KLaZrTiO6 (F-43m) was studied in r²SCANh, where its theoretical lowest direct band-gap energy E_dir equals 3.610 eV.